| Crystal | System | Method | Remark | Result |
|---|---|---|---|---|
| amorphous indium zinc oxide with an atomic In:Zn ratio of 1:3 | Zn atom (neighbours O at 1.92, 1.95 and 1.99 Å; H at 1.61 Å; nearest metal Zn at 2.50 Å; 1.61 Å from the defect) at an O vacancy holding one H (charge +1; as H on metal; the missing O was bonded to 1 In and 3 Zn; nearest metals Zn at 1.7 Å, In at 2.1 Å, Zn at 2.2 Å, Zn at 2.5 Å and Zn at 3.1 Å) | HSE06 ΔSCF on r2SCAN geometries | not checked against measurements; a learned potential made the glass; without the cell's charged background, about 0.2 eV higher per unit of positive charge | ΔEB(Zn 2p) with respect to the pristine-film Zn average 0.25 eV |
| amorphous gallium zinc oxide with an atomic Ga:Zn ratio of 2:1 | Zn atom (with a share of the trapped electrons; neighbours O at 1.94 and 2.04 Å; nearest metal Zn at 2.33 Å; 2.61 Å from the defect) at interstitial H (charge -1; as a hydroxyl; nearest metals Zn at 2.4 Å, Zn at 2.5 Å, Zn at 2.6 Å, Zn at 2.8 Å and Ga at 2.8 Å) | LAK ΔSCF on r2SCAN geometries | not checked against measurements; a learned potential made the glass; metals trap two of the electrons, and in HSE06 such forms are almost never as stable as charge +1; includes a lasting rearrangement of the glass; without the cell's charged background, about 0.2 eV higher per unit of positive charge | ΔEB(Zn 2p) with respect to the pristine-film Zn average -0.32 eV |
| amorphous indium gallium zinc oxide with an atomic ratio of In:Ga:Zn = 5:1:6 | Zn atom (neighbours O at 1.85, 1.96, 1.98 and 2.33 Å; nearest metal In at 2.70 Å; 2.7 Å from the defect) at an O vacancy (charge +2; the missing O was bonded to 3 In and 1 Zn; nearest metals In at 2.4 Å, In at 2.5 Å, Zn at 2.7 Å, In at 2.9 Å and Zn at 3.1 Å) | LAK ΔSCF on r2SCAN geometries | not checked against measurements; a learned potential made the glass; without the cell's charged background, about 0.2 eV higher per unit of positive charge | ΔEB(Zn 2p) with respect to the pristine-film Zn average 0.61 eV |
| non-crystalline InGaZnO4 formed by cooling at 270 kelvin per picosecond | Zn atom (neighbours O at 1.87, 2.00 and 2.12 Å; H at 1.64 Å; nearest metal Ga at 2.95 Å; 1.64 Å from the defect) at interstitial H (charge -1; as H on metal; nearest metals Zn at 1.6 Å, In at 2.1 Å, Ga at 2.3 Å, Ga at 2.9 Å and Ga at 3.0 Å) | HSE06 ΔSCF on r2SCAN geometries | not checked against measurements; a learned potential made the glass; usually not the lowest form at this charge; without the cell's charged background, about 0.2 eV higher per unit of positive charge | ΔEB(Zn 2p) with respect to the pristine-film Zn average 0.02 eV |
| amorphous In-Ga-Zn oxide (In:Ga:Zn = 1:3:2) | Zn atom (neighbours O at 1.84, 1.89 and 1.95 Å; nearest metal Ga at 2.91 Å; 2.4 Å from the defect) at an O vacancy (charge +2; the missing O was bonded to 1 Ga and 2 Zn; nearest metals Zn at 2.4 Å, Zn at 2.6 Å, Ga at 2.8 Å, Ga at 3.4 Å and Ga at 3.4 Å) | HSE06 ΔSCF on r2SCAN geometries | not checked against measurements; a learned potential made the glass; without the cell's charged background, about 0.2 eV higher per unit of positive charge | ΔEB(Zn 2p) with respect to the pristine-film Zn average 0.37 eV |
| amorphous indium gallium zinc oxide with an atomic ratio of In:Ga:Zn = 1:1:2 | Zn atom (with a share of the trapped electrons; neighbours O at 1.94 and 2.01 Å; nearest metal Zn at 2.50 Å; 3.21 Å from the defect) at an O vacancy holding one H (charge -1; as H on metal; the missing O was bonded to 1 Ga and 2 Zn; nearest metals Ga at 1.8 Å, Zn at 2.0 Å, Zn at 2.6 Å, Zn at 3.2 Å and Zn at 3.7 Å) | HSE06 ΔSCF on r2SCAN geometries | not checked against measurements; a learned potential made the glass; it may ionize in a larger cell; metals trap two of the electrons, and in HSE06 such forms are almost never as stable as charge +1; includes a lasting rearrangement of the glass; without the cell's charged background, about 0.2 eV higher per unit of positive charge | ΔEB(Zn 2p) with respect to the pristine-film Zn average -0.08 eV |
| amorphous gallium zinc oxide with an atomic Ga:Zn ratio of 1:1 | Zn atom (with a share of the trapped electrons; neighbours O at 1.93, 2.08 and 2.14 Å; nearest metal Ga at 2.41 Å; 3.67 Å from the defect) at interstitial H (charge -1; as a hydroxyl; nearest metals Ga at 2.4 Å, Zn at 2.4 Å, Ga at 2.7 Å, Ga at 2.8 Å and Ga at 2.8 Å) | r2SCAN ΔSCF | not checked against measurements; a learned potential made the glass; metals trap two of the electrons, and in HSE06 such forms are almost never as stable as charge +1; includes a lasting rearrangement of the glass; without the cell's charged background, about 0.2 eV higher per unit of positive charge | ΔEB(Zn 2p) with respect to the pristine-film Zn average -0.42 eV |
| amorphous indium zinc oxide with an atomic In:Zn ratio of 1:5 | Zn atom (neighbours O at 1.91, 1.96 and 2.00 Å; H at 1.70 Å; nearest metal Zn at 2.84 Å; 1.7 Å from the defect) at an O vacancy holding two H (charge +2; as one H on metal and a hydroxyl; the missing O was bonded to 1 In and 3 Zn; nearest metals Zn at 1.9 Å, Zn at 2.2 Å, In at 2.3 Å, Zn at 2.8 Å and Zn at 3.1 Å) | LAK ΔSCF on r2SCAN geometries | not checked against measurements; a learned potential made the glass; without the cell's charged background, about 0.2 eV higher per unit of positive charge | ΔEB(Zn 2p) with respect to the pristine-film Zn average 0.29 eV |
| wurtzite ZnO | S(O)–V(O) complex, charge 0, atom: Zn with 2 O at 2.00 Å, 1 S at 2.27 Å and 2 Zn at 2.63 to 2.64 Å, 1.6 Å from the defect | HSE06 ΔSCF on r2SCAN geometries | such values missed their lab check, which had only other elements | ΔBE(Zn 2p) vs. defect-free bulk 0.52 eV |
| amorphous In-Ga-Zn oxide (In:Ga:Zn = 4:2:3) | Zn atom (neighbours O at 1.94, 1.97 and 1.99 Å; H at 1.70 Å; nearest metal In at 2.97 Å; 1.7 Å from the defect) at an O vacancy holding one H (charge +1; as H on metal; the missing O was bonded to 1 In, 1 Ga and 2 Zn; nearest metals Zn at 1.8 Å, Zn at 2.1 Å, In at 2.5 Å, Ga at 2.9 Å and Zn at 3.4 Å) | HSE06 ΔSCF on r2SCAN geometries | not checked against measurements; a learned potential made the glass; without the cell's charged background, about 0.2 eV higher per unit of positive charge | ΔEB(Zn 2p) with respect to the pristine-film Zn average 0.33 eV |
| amorphous indium zinc oxide with an atomic In:Zn ratio of 1:1 | Zn atom (with a share of the trapped electrons; neighbours O at 1.98, 2.06 and 2.10 Å; nearest metal Zn at 2.62 Å; 4.12 Å from the defect) at interstitial H (charge -1; as a hydroxyl; nearest metals Zn at 2.0 Å, In at 2.4 Å, In at 2.7 Å, In at 2.7 Å and In at 3.0 Å) | LAK ΔSCF on r2SCAN geometries | not checked against measurements; a learned potential made the glass; metals trap two of the electrons, and in HSE06 such forms are almost never as stable as charge +1; without the cell's charged background, about 0.2 eV higher per unit of positive charge | ΔEB(Zn 2p) with respect to the pristine-film Zn average 0.10 eV |
| amorphous indium gallium zinc oxide with an atomic ratio of In:Ga:Zn = 3:1:2 | Zn atom (neighbours O at 1.92, 1.95, 1.96 and 2.00 Å; nearest metal Zn at 2.80 Å), non-defective cell, melt-quench realization 4 | HSE06 ΔSCF on r2SCAN geometries | not checked against measurements; a learned potential made the glass | ΔEB(Zn 2p) with respect to the pristine-film Zn average -0.11 eV |
| amorphous gallium zinc oxide with an atomic Ga:Zn ratio of 1:2 | metal with a share of the trapped electrons at an O vacancy holding one H (charge -1; with two electrons trapped on metals) | r2SCAN ΔSCF | not checked against measurements; a learned potential made the glass; without the cell's charged background, about 0.2 eV higher per unit of positive charge; some sites may ionize in a larger cell; some sites include a lasting rearrangement of the glass; most sites are probably less stable than at charge +1 | Zn 2p XPS binding-energy shift from the element's average in the defect-free film (mean over 6 Zn-occupied sites) -0.09 eV; lowest shift in Zn 2p core-electron binding energy (ΔCEBE) among 6 zinc sites, measured from the zinc mean in the defect-free film -0.61 eV; Eb(Zn 2p, highest of 6 Zn sites) − Eb(Zn 2p, defect-free film mean) 0.53 eV |
| amorphous indium gallium zinc oxide with an atomic ratio of In:Ga:Zn = 1:3:6 | Zn atom (neighbours O at 1.88, 1.89 and 1.92 Å; nearest metal Ga at 3.00 Å; 2.76 Å from the defect) at an O vacancy (charge +2; the missing O was bonded to 1 In and 3 Zn; nearest metals Zn at 2.2 Å, In at 2.4 Å, Zn at 2.8 Å, Ga at 3.0 Å and Zn at 3.0 Å) | LAK ΔSCF on r2SCAN geometries | not checked against measurements; a learned potential made the glass; without the cell's charged background, about 0.2 eV higher per unit of positive charge | ΔEB(Zn 2p) with respect to the pristine-film Zn average 0.54 eV |
| amorphous indium gallium zinc oxide with an atomic ratio of In:Ga:Zn = 3:1:1 | Zn atom (neighbours O at 1.91, 1.99 and 2.00 Å; H at 1.62 Å; nearest metal In at 3.01 Å; 1.62 Å from the defect) at an O vacancy holding one H (charge -1; as H on metal; the missing O was bonded to 2 In and 1 Zn; nearest metals Ga at 1.1 Å, Zn at 1.8 Å, Zn at 2.0 Å, In at 3.3 Å and Zn at 3.4 Å) | LAK ΔSCF on r2SCAN geometries | not checked against measurements; a learned potential made the glass; it may ionize in a larger cell; metals trap two of the electrons, and in HSE06 such forms are almost never as stable as charge +1; without the cell's charged background, about 0.2 eV higher per unit of positive charge | ΔEB(Zn 2p) with respect to the pristine-film Zn average -0.08 eV |
| amorphous In-Ga-Zn oxide (In:Ga:Zn = 1:2:1) | Zn atom (neighbours O at 1.99, 2.01, 2.10 and 2.11 Å; H at 1.82 Å; nearest metal Zn at 2.92 Å; 1.82 Å from the defect) at interstitial H (charge -1; as H on metal; nearest metals Zn at 1.8 Å, In at 1.9 Å, Zn at 2.8 Å, Ga at 3.0 Å and Zn at 3.2 Å) | r2SCAN ΔSCF | not checked against measurements; a learned potential made the glass; usually not the lowest form at this charge; includes a lasting rearrangement of the glass; without the cell's charged background, about 0.2 eV higher per unit of positive charge | ΔEB(Zn 2p) with respect to the pristine-film Zn average -0.47 eV |
| amorphous HfO2/amorphous InGaZnO4 heterostructure | Zn atom (bonded to 5 O at 1.96 to 2.27 Å; 2.7 Å from the defect's centre; 0.3 Å into the amorphous InGaZnO4 from the interface) at an O vacancy with added H (charge +3; 0.2 Å into the amorphous InGaZnO4 from the interface) in a stack | HSE06 ΔSCF | atoms' shifts narrowly missed their lab check; one small model of the interface; includes a wider rearrangement of the stack; atoms move off their sites; the passivant doesn't stay bonded at the defect | Zn 2p core-level shift with respect to the mean binding energy in the interior of a-InGaZnO4 without the defect -0.22 eV |
| amorphous SiO2 on amorphous InGaZnO4 | Zn atom (bonded to 4 O at 1.91 to 2.10 Å; 2.7 Å from the defect's centre; 0.4 Å into the amorphous InGaZnO4 from the interface) at an O vacancy with added 2 H (charge +4; 0.8 Å into the amorphous SiO2 from the interface) in a stack | PBEsol ΔSCF on HSE06 geometries | atoms' shifts narrowly missed their lab check; one small model of the interface; includes a wider rearrangement of the stack; the passivant doesn't stay bonded at the defect | Zn 2p core-level shift with respect to the mean binding energy in the interior of a-InGaZnO4 without the defect 1.10 eV; zinc 2p chemical shift excluding final-state screening, referred to the average photoemission line inside the amorphous InGaZnO4 film without the defect 0.88 eV; core-hole relaxation contribution to the Zn 2p chemical shift vs. the defect-free a-InGaZnO4 interior average 0.22 eV |
| amorphous indium gallium zinc oxide with an atomic ratio of In:Ga:Zn = 2:1:3 | Zn atom (neighbours O at 1.96, 1.99 and 2.08 Å; H at 1.61 Å; nearest metal Zn at 2.89 Å; 1.61 Å from the defect) at an O vacancy holding one H (charge -1; as H on metal; the missing O was bonded to 1 In and 2 Zn; nearest metals Zn at 1.9 Å, Zn at 2.2 Å, In at 2.4 Å, In at 2.8 Å and Zn at 3.1 Å) | HSE06 ΔSCF on r2SCAN geometries | not checked against measurements; a learned potential made the glass; it may ionize in a larger cell; metals trap two of the electrons, and in HSE06 such forms are almost never as stable as charge +1; without the cell's charged background, about 0.2 eV higher per unit of positive charge | ΔEB(Zn 2p) with respect to the pristine-film Zn average 0.31 eV |